Simulation summary

Crystal; Space group; Theory; Atomic volume [Å3/atom]
tetragonal CoNi4; I4/m; r2SCAN+rVV10; 10